At the rev-vdW-DF2//r²SCAN+rVV10 level, the reaction O-H* + O-GeCl3* → (O)2GeCl2* + HCl (later ligand exchange; following O-H* + GeCl4 → O-GeCl3* + HCl; the grafted Ge is bonded to one O of the surface) on a-SiO2 surface, OH coverage 4.1 nm⁻² (1.45 nm² supercell) (remark: r2SCAN+rVV10 missed its lab check on barriers; a higher saddle may lie on the way; one patch of a glass that a learned potential made) shows an activation barrier of 1.20 eV and an Ea,rev (from adsorbed products) of 0.75 eV.

At the HSE06 level, an oxygen interstitial adjacent to a zirconium atom occupying a hafnium lattice site in ferroelectric orthorhombic HfO2 (charge +1, spin 1/2, about C1 symmetry, nucleus: O with 2 Hf at 2.06 to 2.10 Å and 1 Zr at 2.18 Å, 3.4 Å from the atom with the most spin) (remark: this charge is never the stable one; the electron may be partly the host's own) shows an isotropic ¹⁷O HFCC of -4.18 MHz, an anisotropic ¹⁷O hyperfine coupling constant b (A∥ = a + 2b) of -3.83 MHz, an e²qQ/h for ¹⁷O of 1.77 MHz, a η of 0.61, an atomic spin population (Voronoi partitioning) of 0.021 electrons and a site-projected net spin of s character (PAW sphere) of 0.001 electrons.